Compound	Symmetry	Case	Method	Remark	Result
2H-WSe2 (P63/mmc) with Os on 4.17% of the W sites (6.7×10²⁰ cm⁻³)	-	bulk layered crystal, periodic array of neutral dopants, at the undoped r2SCAN+rVV10 lattice, site symmetry mm2, no spin-orbit coupling	TASK on r2SCAN+rVV10 geometries	not checked against measurements	EV(doped) − EV(undoped) with the host cores aligned -0.088 eV; spectral weight retained by the valence band edge 87 %; percentage contribution of osmium to the valence band maximum (VBM) 4.7 %; CBM shift upon doping, with host-core alignment 0.008 eV; remaining spectral weight at the bottom of the conduction band 75 %; CBM weight on Os 2.9 %
the gas-phase oxidative addition NbCp(CO)3 + SiH2Cl2 → Nb(SiH2Cl)CpCl(CO)3	-	-	ωB97X-D3(BJ)	-	Hirshfeld charge q_Nb in reactant 1 0.40 e; length of the reacting Si–Cl bond in the second reactant 2.04 Å; MBO of the reacting Si–Cl bond in reactant 2 1.18; Hirshfeld atomic charge q(Si) in the second reactant 0.35 e
GaAs	-	Si_Ga–Hᵢ complex, energetically preferred configuration in each charge state	DFT-HSE06	the pair may not be bound	thermodynamic transition level ε(+2/0) relative to the valence band maximum at a hydrostatic volumetric strain of -1.5% 0.221 eV; thermodynamic transition level ε(+2/0) relative to the valence band maximum at a hydrostatic volumetric strain of +1.5% 0.311 eV; charge transition level ε(+2/0) relative to the VBM at -2% biaxial strain in the (001) plane, most favorable defect orientation 0.129 eV; charge transition level ε(+2/0) relative to the VBM at +2% biaxial strain in the (001) plane, most favorable defect orientation 0.214 eV; defect level E(+2/0) − Ev in the most stable orientation, uniaxially stressed along [110] to -1% strain 0.196 eV; defect level E(+2/0) − Ev in the most stable orientation, uniaxially stressed along [110] to +1% strain 0.263 eV
a 4-atom Zn cluster on 4H-SiC(0001), with one H on each top Si atom	-	lowest form found, unreacted with the surface	r2SCAN+rVV10	this method missed its lab check; a larger cell may hold a lower, longer shape	average adatom–adatom binding energy per atom of the cluster, isolated-adatom reference (positive = attractive) 0.35 eV; adatom detachment energy (one atom, final state an isolated adatom) 0.76 eV; E_form per atom (vs. bulk metal) 1.25 eV; per-atom atomisation energy of the adsorbed cluster into gas-phase atoms, leaving the clean slab 0.44 eV; binding energy relative to separate adsorbed clusters of 2 and 2 atoms (positive if bound) 1.12 eV
amorphous Ga₂O₃ (a-Ga₂O₃)	-	O atom (neighbours Ga at 1.82 Å (which has 4 O), Ga at 1.93 Å (5 O), Ga at 1.95 Å (5 O)), defect-free quenched configuration #8, spectral broadening 1 eV, measured ZnO peak used as the energy calibration standard	r2SCAN with half a core hole	not checked against measurements; a learned potential made the glass	O K-edge absorption intensity at the top of peak 1 of 4 (as a cross section) 1.17 Mb; O K-edge XAS intensity at the top of peak 2 of 4 (as a cross section) 0.94 Mb; oxygen K-edge X-ray absorption cross section at peak 3 of 4 0.70 Mb; O K-edge XAS peak cross-section (peak 4 of 4) 0.69 Mb
isolated Na adatom on H-terminated Ge(100)-(2×1) (one H per dimer atom)	-	-	r2SCAN+rVV10	it lies within the top layers, so is no ordinary adatom; may depend on the cell and k-mesh	shortest distance to an H atom at the most stable adsorption site 2.56 Å; Δz from the clean surface's topmost atom, at the most stable binding site -1.20 Å; Bader charge q in the most favorable site 0.87 e; absolute Hirshfeld spin moment of the adatom at its most stable site 0.00 μB
a-InGaZnO (In:Ga:Zn = 3:1:1)	-	In atom (bonded to 6 O; 3.94 Å from the defect) at interstitial H (charge -1; as H on metal; nearest metals Zn at 1.6 Å, In at 2.3 Å, In at 2.6 Å, Zn at 3.7 Å and Ga at 3.7 Å)	LAK on r2SCAN geometries	such values missed their lab check, which had only other elements; a learned potential made the glass; usually not the lowest form at this charge; includes a lasting rearrangement of the glass	QCC C_Q for In-115 -110 MHz
the reaction MoHCp(CO)3* → MoCp(CO)3* + H* on Mo(110) precovered with 9.1 NH per nm²	-	1.75 nm² cell	harmonic transition-state theory on r2SCAN+rVV10//rev-vdW-DF2	the same calculation in rev-vdW-DF2 missed its lab check on clean surfaces' barriers; an adsorbed state may be short-lived; it may split as it lands; the layer has a lower arrangement that the search missed; no saddle was found on the path; may be too fast, as any rise to the separated fragments isn't counted	200 °C forward rate constant, log10(k/s⁻¹) 11.2; 300 °C forward rate constant, log10(k/s⁻¹) 11.6; 400 °C forward rate constant, log10(k/s⁻¹) 12.0
Rh on 1L 1T-PtS₂ (one adsorbed atom)	-	-	HSE06//r2SCAN+rVV10	the same calculation in r2SCAN+rVV10 missed its lab check on barriers	minimum activation energy for surface diffusion by hopping 0.180 eV
free-standing (100) slab of polar orthorhombic (Pca21) Hf₀.₅Zr₀.₅O₂ with 4 cation layers	-	both faces modified, each with 2 × (2 F replacing one O) per 26 Å² cell, Hf and Zr occupying alternate planes, polar along c	HSE06 on r2SCAN+rVV10 geometries	not checked against measurements; the bare film is only metastable	ΔE_rxn per O exchanged for 2 F (clean-slab reference, HF consumed, H₂O formed, negative if favored) -1.990 eV; shift in bulk-based ionization potential from the bare-slab value (averaged over both surfaces) 1.74 eV
α-AlF3(01-12) at its fivefold site	-	ligand transfer F* + GaCl3 → Cl* + GaFCl2, which hands Cl to a top Al atom (originally bonded to 5 F), 1.92 nm² cell	HSE06-D3(BJ)//r2SCAN+rVV10	not checked against measurements	energy of the most stable bound configuration located relative to reactants at infinite separation -1.88 eV
aqueous Si(SiH₃)₃–Br + H₃O⁺ acid hydrolysis reaction (Si–Br cleavage, cluster model of Si following a halogen etch)	-	explicit solvation by 2 further H2O, 1 mol dm⁻³ etchant, by an associative mechanism	ωB97M-V/C-PCM//B3LYP-D4	this method missed its lab check; the change with temperature is unreliable; rough, as its top isn't a saddle; probably too high, as the hydronium must stay beside the bond	log10(k_Eyring/s⁻¹) per bond at 80 °C with 1 mol/L etchant -1.8; log10(k_Eyring/s⁻¹) per bond at 160 °C with 1 mol/L etchant -0.6
rock salt AlN with In on 4.17% of the cation sites and Y on 4.17% of the cation sites	-	stress-free, one quasi-random Al44In2Y2N48 cell	r2SCAN+rVV10	the same calculation in HSE06 missed its lab check	calculated band-gap energy (counting any defect levels) 4.33 eV
HfS2 (P-3m1) with Cl on 5.56% of the S sites (1.7×10²¹ cm⁻³)	-	bulk layered crystal, periodic array of neutral dopants, at the undoped r2SCAN+rVV10 lattice, no spin-orbit coupling	TASK on r2SCAN+rVV10 geometries	not checked against measurements	penetration of the Fermi level into the rigid conduction band of the undoped host filled with as many electrons 0.189 eV; DOS(EF) of the pristine host under equivalent rigid-band electron doping 1.6e+22 per eV per cm³
MgZn7Se8	F-43m	Sn on Mg's site, an ordered alloy	DD-RSH-CAM	-	shortest Sn–Se bond length, q = +2 2.53 Å; off-centre displacement of the Sn atom at charge +2 0.01 Å; shortest Sn–Se bond length, q = 0 2.75 Å; off-centre displacement of the Sn atom at charge 0 0.70 Å
splitting of chemisorbed CH₃CHCH₂ into adsorbed CH₃CHCH and a hydrogen adatom on Al-terminated NiAl(100)	-	-	harmonic transition-state theory on optB88-vdW//rev-vdW-DF2	the same calculation in rev-vdW-DF2 missed its lab check on barriers	200 °C forward rate constant, log10(k/s⁻¹) 1.7; 300 °C forward rate constant, log10(k/s⁻¹) 3.8; 400 °C forward rate constant, log10(k/s⁻¹) 5.2; log10(k_rev/s⁻¹) at 300 °C, per site at unit coverages 3.4; log10 γ at 300 °C, γ = reaction probability per gas-surface collision 0.0